Simulation summary

Task: estimate the rev-vdW-DF2 result for CH₃O/ε-TaN(101̄1) (N-terminated surface).
Answer: shortest O-Ta distance (adsorbate O, surface Ta) 2.08 Å, intramolecular C–H bond length of the adsorbed species 1.10 Å and intramolecular C–O bond length of the adsorbed species 1.44 Å